Simulation summary

## hexagonal-diamond Ge (space group No. 194)
Tersoff (force field) results
minimum optical phonon frequency ω$_{min}$ at the Γ point (imaginary modes negative): 111.0 cm-1

## LaY (space group No. 187), at 2 GPa
PET-MAD-S 1.6 (machine-learned potential) results
minimum optical phonon frequency ω$_{min}$ at the Γ point (imaginary modes negative): 63.35 cm-1

## ordered Ge$_{0.25}$Si$_{0.75}$ (space group No. 156), -2% biaxial strain in the (10-10) plane
Tersoff (force field) results
minimum optical phonon frequency ω$_{min}$ at the Γ point (imaginary modes negative): 138.4 cm-1

## tetragonal TiH$_{2}$, +1.6% biaxial strain in the (001) plane
PET-OMAD-S (machine-learned potential) results
minimum optical phonon frequency ω$_{min}$ at the Γ point (imaginary modes negative): 1128 cm-1